First-principles data

When ZrCp(NMe2)3 adsorbed on bare α-quartz SiO2(0001), closed by siloxane bridges (coverage 0.70 per nm², intact) is calculated with r²SCAN+rVV10, the E_def,surf is 0.01 eV, the adsorbate deformation energy is 0.06 eV, the adsorbate-surface interaction energy E_int at the adsorbed geometry is -0.71 eV and the nonlocal dispersion contribution to the adsorption energy is -0.55 eV.
We ran r²SCAN+rVV10 on AlMe2Cl adsorbed on amorphous HfO2 with 6.7 F per nm² (associative (non-dissociative) adsorption at 0.84 nm⁻²) (remark: one small patch, and a learned potential made the glass; the surface is metastable, as it has a lower form) and found that its E_def,surf is 0.62 eV, its adsorbate deformation energy is 0.69 eV, its adsorbate-surface interaction energy E_int at the adsorbed geometry is -3.34 eV and its nonlocal dispersion contribution to the adsorption energy is -0.48 eV.
We ran r²SCAN+rVV10 on Ni(MeCp)2 adsorbed on hydroxylated α-Al2O3(0001), with 15.3 bridging OH per nm² (associative (non-dissociative) adsorption at 0.73 nm⁻²) and found that its E_def,surf is 0.02 eV, its adsorbate deformation energy is 0.02 eV, its adsorbate-surface interaction energy E_int at the adsorbed geometry is -0.84 eV and its nonlocal dispersion contribution to the adsorption energy is -0.49 eV.